Simulation summary

r²SCAN predicts that a Zn atom (bonded to 5 O; 3.14 Å from the defect) at an O vacancy (charge 0; the missing O was bonded to 2 In and 2 Zn; nearest metals Zn at 1.5 Å, Zn at 1.6 Å, In at 2.3 Å, In at 2.6 Å and Zn at 2.9 Å) in non-crystalline In-Zn oxide of metal composition In:Zn = 1:2 (remark: such values missed their lab check; a learned potential made the glass) has a ⁶⁷Zn quadrupole coupling C_Q (eQV_zz/h) of 13.9 MHz and an asymmetry parameter η of the electric field gradient tensor of 0.26. r²SCAN on HSE06 geometries gives Mg on Ga's site next to Si on Ga's site in β-Ga2O3 in C2/m (charge +1, spin 1/2, on the Ga site with 4 O at a mean 1.84 Å and the Ga site with 6 O at a mean 2.00 Å, about C1 symmetry, nucleus: Ga with 6 O at 1.94 to 2.09 Å, 2.09 Å from the atom with the most spin) a ⁶⁹Ga quadrupole coupling constant of 17.0 MHz and a net unpaired spin inside the atomic Voronoi polyhedron of -0.007 electrons. ωB97M-V/SMD//B3LYP-D4 gives the aqueous cleavage of the Zr-O bond of Zr(OH)2F-OZr(OH)3 (a cluster model of ZrO2) by F⁻ (3 further explicit waters, etchant at 1 mol/L, a path on which the metal first binds the new group) (remark: this method missed its lab check; includes the metal's uptake of water; the metal may hold too few waters; forms with a further bridge, which can be much lower, were left out) an E_elec(RC) rel. to isolated reactants of -150.6 kJ/mol and an E_el(TS1, Zr-F formation) − E_el(separated reactants) of -115.6 kJ/mol. r²SCAN ΔSCF on r²SCAN+rVV10 geometries gives a Cl atom (in Cl3W; bonded to W, and to Al of the surface; one of 3 alike) of the adsorbed product of the step WCl4* → WCl3* + Cl* (earlier: WCl5 dissociates at its bond to Cl) on pristine aluminum (111) substrate (coverage 0.91 × 10¹⁴ cm⁻²) (remark: its lab check passed, but had no case like this; the product may have lower forms) a Cl 2p3/2 BE (vs. E_F, one-point calibration to experiment) of 198.97 eV. RPBE gives an N dangling bond (backed by two Si) near the interface of Si3N4 on GaN(1-100) (3.1 Å into the amorphous Si3N4 from interface 1, total charge 0, reaction: N• + H2 → N-H + H) (remark: one path at one site in one model; not checked against measurements) an E_IS relative to neutral DB + H2(g) of 1.28 eV, a transition-state energy, E_TS, with the bare neutral dangling bond and H2 in the gas phase as the energy zero of 1.56 eV, an E_FS − E(DB⁰) − E(H2, gas) of 0.72 eV and a ΔE_rxn (separated reactants → separated products) of 0.56 eV. r²SCAN predicts that an O atom (neighbours In at 1.99 Å (which has 4 O), In at 2.02 Å (5 O), Ga at 2.05 Å (5 O); 2.85 Å from the defect) at an O vacancy (charge +2; the missing O was bonded to 1 In and 2 Ga; nearest metals Ga at 2.4 Å, In at 2.5 Å, Ga at 2.5 Å, In at 3.1 Å and Ga at 3.6 Å) in non-crystalline In-Ga oxide of metal composition In:Ga = 1:2 (remark: not checked against measurements; a learned potential made the glass; includes a lasting rearrangement of the glass; without the cell's charged background, about 0.2 eV higher per unit of positive charge; with the core hole its sign may differ) has an O 1s binding energy shift in the initial-state approximation, relative to the O mean in the pristine film of -0.15 eV and a ΔE_B(O 1s, initial state) with respect to the same site in the defect-free cell of -0.89 eV. r²SCAN on r²SCAN+rVV10 geometries predicts that a C atom (in C12H33HfN4, which has no bond to the surface; bonded to 3 H and N; C-N 1.46 Å) of reacted Hf(NEtMe)4 (turned into C12H33HfN4 (with H from the slab, with no bond to the surface)) on Ru(0001), with a full layer of H in fcc hollows (coverage 0.63 per nm²) (remark: other products may be lower; the hole is probably overscreened in this small cell) has a q_Bader(C) with the core hole (hole charge included) of -0.76 e and a number of electrons gained by the adsorbate on core-hole formation from Bader analysis, which overestimates the charge transfer of 0.26. r²SCAN gives an O atom (bonded to 2 Ga and 2 Zn; 3.33 Å from the defect) at an O vacancy (charge 0; the missing O was bonded to 2 Ga and 2 Zn; nearest metals Zn at 1.5 Å, Ga at 1.5 Å, Zn at 2.3 Å, Ga at 2.3 Å and Ga at 3.5 Å) in amorphous In-Ga-Zn-O (In:Ga:Zn = 1:3:2) (remark: not checked against measurements; a learned potential made the glass; with the core hole its sign may differ) an O 1s binding energy shift in the initial-state approximation, relative to the O mean in the pristine film of 0.16 eV and a ΔE_B(O 1s, initial state) with respect to the same site in the defect-free cell of -0.24 eV. r²SCAN predicts that Si (Fd-3m) doped with 0.781 at.% substitutional Be (3.9×10²⁰ cm⁻³) (periodically repeated neutral dopants, lattice constants fixed at the undoped r2SCAN values, no SOC) (remark: not checked against measurements) has an unfolded spectral weight at the Fermi level of 62 %, a Be character of the band at the Fermi surface of 6.7 % and a contribution of the replaced host atom to the band at the Fermi surface before doping of 0.8 %. TASK gives missing N atom near the interface of amorphous Al2O3 with amorphous Si3N4 (4.1 Å deep in the a-Si3N4 layer measured from interface 2, bonded to 2 Si) (remark: one site in one model; the same calculation in HSE06 missed its lab check) an effective correlation energy U_eff at charge state 0 of 0.65 eV. r²SCAN with semicore states predicts that an In atom (bonded to 6 O at 2.15 to 2.37 Å) in amorphous In-Ga-Zn-O (In:Ga:Zn = 3:2:1) (defect-free quenched configuration #7) (remark: such values missed their lab check, which had only other elements; a learned potential made the glass) has a C_Q(¹¹⁵In) of -79 MHz. RPBE on rescaled r²SCAN geometries predicts that interstitial Ar in WC in P-6m2 (another low site, Ar takes a site of C and pushes that atom out, Ar next to 6 W and 8 C, host C displaced off the lattice sites, 0.17 Å from the nearest ideal C site) (remark: not checked against measurements; the small cell strains the interstitial, raising its energy) has a ZPE-uncorrected site energy measured from the r2SCAN-preferred argon site (coordination of 6 W and 9 C, host carbon displaced off the lattice sites) of 0.17 eV. binary-encounter-Bethe (BEB) theory on G0W0 levels//ωB97X-D3(BJ) gives gaseous HfF2(NMe2)2 (name: bis(dimethylamido)difluorohafnium) (remark: not checked against measurements) a peak total electron-impact ionisation cross-section of 23.1 Å² and an E(σ_max) for electron-impact ionization of 82 eV. rev-vdW-DF2 predicts that an ordered monolayer of the carboxylic acid C8H8O2 (R-COOH → RCOO* + H*, R = benzyl, H* on a surface anion) on clean (101) facet of anatase-phase TiO2 (3.45 × 10¹⁴ molecules/cm², 2 per cell) (remark: not checked against measurements) has a reaction energy per molecule relative to the uncoated surface and gas-phase molecules (negative = favorable) of -1.71 eV and an energy change per unit area on reaction of the gas with the uncoated surface (negative if energy is released) of -5.9 eV/nm². HSE predicts that an Al atom occupying a Zr lattice site adjacent to an Y atom occupying a Zr lattice site in ordered Hf0.5Zr0.5O2 in #7 (atomically ordered alloy, global-minimum geometry for each charge state q) (remark: the pair may not be bound; not checked against measurements) has a relaxation volume ΔV_rel of the -2 charge state, Fermi energy at the valence band edge of 4.5 Å^3, a V_rel (q = -2, E_F = CBM) of 1.0 Å^3, a ∂E^f/∂ε_biax, (001) plane, tensile ε > 0, q = -2, E_F = VBM of -76 meV/% and a slope of defect formation energy vs. tensile strain, uniaxial stress along [100], charge -2, Fermi level at the valence band edge of -10 meV/%. rev-vdW-DF2 predicts that cyclo[CH2CH2CH2CH2CHCH]* → cyclo[CH2CH2CH2CHCHCH]* + H* on the Si-terminated hexagonal MoSi2(10-11) surface (remark: not checked against measurements) has a reaction energy for separately adsorbed reactants and products of 0.53 eV.